Q: What does HSE06-D3(BJ) on r2SCAN+rVV10 geometries give for a PtSe2-supported SnSSe layer (S-Sn-Se bottom to top) in AbC BcA registry (sites labeled bottom to top, uppercase for anions and lowercase for cations, strained to the same lattice parameter) (remark: not checked against measurements; sensitive to the layer spacing, which this method didn't relax)?
A: The relative stacking energy (AbC AbC taken as zero) is 11.76 meV per unit cell.

Q: What does optB88-vdW//rev-vdW-DF2 give for the reaction NiCl2* → NiCl* + Cl* on Ni/Si-terminated NiSi(111) precovered with 3.5 N(CH3)2 per nm² (1.16 nm² cell) (remark: this method puts whole depositions too far uphill; the layer rearranges into a higher form than its reference, and a lower one may exist; it may split as it lands)?
A: The reaction energy E_rxn, non-interacting separate adsorbates is -0.88 eV.

Task: estimate the DD-r2SCAN result for the (Cu_i + Al_Hf) complex in monoclinic hafnium dioxide (most stable geometry for each charge state) (remark: the supercell may bias an open shell's anisotropy; not checked against measurements).
Answer: change in formation energy per unit tensile biaxial strain in the (001) plane for charge state +1 with the Fermi level at the valence band maximum 87 meV/% and strain sensitivity of the charged-state formation energy at the VBM, q = +1, uniaxial tensile stress along [100], signed per unit tensile strain 25 meV/%

Task: estimate the HSE06 ΔSCF on r2SCAN+rVV10 geometries result for a Zr atom (in C7H11NZr; bonded to N and 5 C, and to 3 O of the surface) of the adsorbed product of the step O-H* + O-Zr(C5H5)(NMe2)2* → (O)2Zr(C5H5)(NMe2)* + HNMe2 (earlier: ZrCp(NMe2)3 binds at O-H and loses NMe2 as HNMe2) on hydroxylated monoclinic ZrO2 (-111) facet with 4.5 μ-OH groups per nm² (surface coverage 0.75 nm⁻²) (remark: its lab check passed, but had no case like this; the product may have lower forms; less sure for a transition metal in a compound).
Answer: ΔEB(Zr 3d5/2) relative to the substrate line -0.61 eV

Q: What does DD-PBE0 on HSE06 geometries give for the (Cr_i + Au_Si) complex in diamond cubic silicon (charge 0, spin 3/2, about C3v symmetry, nucleus: Cr with 9 Si at 2.51 to 2.75 Å and 1 Au at 2.61 Å, part of the defect and with the most spin) (remark: not checked against measurements; may be spin-contaminated; sensitive to the k-mesh)?
A: The ⁵³Cr quadrupole coupling constant is 6.89 MHz.

Q: What does r²SCAN give for the (C_N + B_Si) complex in beta-silicon nitride (N site, CN = 3 (Si), d_avg = 1.74 Å, M = 1 μB (q = -1), 0 μB (q = -2), metastable at q = -1) (remark: the pair isn't bound at some charges; from an extrapolated curve; such barriers missed their lab check, and real ones can be far lower)?
A: The classical hole capture barrier at charge -2 from the configuration coordinate diagram is 1.14 eV.

Q: What does optB88-vdW//rev-vdW-DF2 give for N adatom on Ru(0001) precovered with 4.9 C2H5 per nm² (1.02 nm² surface supercell) (remark: the same calculation in rev-vdW-DF2 missed its lab check on clean surfaces; the layer has a lower arrangement that the search missed; the search may have missed a lower arrangement of the layer)?
A: The formation energy referenced to gas-phase NH3 and H2 is -0.33 eV and the change in adsorbate binding energy from the clean surface (positive = weakened, negative = strengthened) is 0.05 eV.

Task: estimate the LAK on r2SCAN geometries result for a Zn atom (bonded to 4 O; 2.57 Å from the defect) at interstitial H (charge -1; as a hydroxyl; nearest metals Zn at 2.5 Å, Zn at 2.6 Å, Zn at 2.7 Å, Zn at 2.8 Å and Zn at 2.9 Å) in amorphous ternary oxide containing gallium and zinc in a mole ratio of 1 to 5 (remark: such values missed their lab check; a learned potential made the glass; metals trap two of the electrons, and in HSE06 such forms are almost never as stable as charge +1; includes a lasting rearrangement of the glass; the sign means little, as η is near 1).
Answer: ⁶⁷Zn quadrupolar coupling constant C_Q -14.9 MHz

Task: estimate the HSE06 ΔSCF on r2SCAN+rVV10 geometries result for an N atom (bonded to 2 C and W, and to Al of the surface) of intact adsorbed W(NtBu)2(NMe2)2 on amorphous Al2O3 with 7.2 OH per nm² (coverage 0.45 per nm²) (remark: not checked against measurements; one small patch, and a learned potential made the glass; the surface is metastable, as it has a lower form; at best metastable, as a reacted form is lower).
Answer: N 1s core-electron binding-energy shift compared with N bonded to 2 C and W in isolated gas-phase W(NtBu)2(NMe2)2 0.28 eV

Q: What does HISS give for Ir_Ge in rutile germanium oxide (μ_tot(q = +1) = 2 μB, μ_tot(q = 0) = 1 μB) (remark: such values missed their lab check)?
A: The E(q = +1, Req of q = 0) − E(q = +1, Req of q = +1) is 0.80 eV, the Huang–Rhys factor S for relaxation in charge state +1 from the geometry of charge state 0 is 10, the effective vibrational quantum ħΩ at charge +1 along the generalized coordinate Q between charge states +1 and 0 is 72 meV, the E(q = 0, Req of q = +1) − E(q = 0, Req of q = 0) is 0.80 eV, the Huang–Rhys factor S for relaxation in charge state 0 from the geometry of charge state +1 is 10 and the effective vibrational quantum ħΩ at charge 0 along the generalized coordinate Q between charge states +1 and 0 is 72 meV.

Task: estimate the rev-vdW-DF2//r2SCAN+rVV10 result for the reaction N-H* + Ga(NMe2)3 → N-Ga(NMe2)2* + HNMe2 (first ligand exchange) on GaN(10-10) with NH2 on every surface Ga and H on every surface N, one per atom (surface cell area 0.99 nm²) (remark: not checked against measurements).
Answer: adsorption energy of the reactant before it reacts (negative values mean binding) -1.07 eV, reaction energy from separated reactants to separated products 0.58 eV, energy of the separated products relative to the separated reactants, at the best site found -0.99 eV, E(adsorbed products) − E(separated reactants), before desorption -0.58 eV and energy of desorption of the gaseous product 1.15 eV

Task: estimate the PW6B95-D3(BJ)//ωB97X-D3(BJ) result for the gas-phase reaction SiH2I2 + CH3C(O)OH → SiHI2OC(CH3)(O) + H2 (remark: the same calculation in ωB97M-V missed its lab check on activation energies).
Answer: Δ‡H at 298 K (singlet PES, referenced to separated reactants) 70.5 kJ mol⁻¹